Calculated properties

Formula & Space group & Case & Method & Result \\
\hline
Ruddlesden-Popper Cd$_{2}$Rb$_{3}$Cl$_{7}$ & - & - & hybrid DFT (HSE06) & computed E$_{g}$ (direct) 4.52 eV \\
Sc2CCl2 & R-3m & - & hybrid DFT (HSE06) & computed E$_{gap}$ 1.67 eV \\
W$_{5}$SiB$_{2}$ & I4/mcm, No. 140 & hydrogen interstitial & DFT (r2SCAN) & interstitial hydrogen binding energy -0.65 eV; excess volume of the cell with one added H atom over the pristine cell 2.1 Å³; M$_{tot}$(host cell + one H atom) − M$_{tot}$(host cell) 0.00 μ_B \\
SnPtLi$_{2}$(110) slab & F-43m, No. 216 & - & DFT (r2SCAN) & WF 4.00 eV \\